Compound & Symmetry & System & Functional & Remark & Total germanium spin population [electrons] & Total phosphorus spin population [electrons] & Total silicon spin population [electrons] \\
\hline
zinc-blende SiGe & F-43m & phosphorus–vacancy defect pair (P$_\text{Ge}$–V$_\text{Si}$), an ordered alloy, charge -1, spin 1, about C3v symmetry & DD-PBE0 on HSE06 geometries & the ground state is unsure & 1.25 & 0.01 & 0.74 \\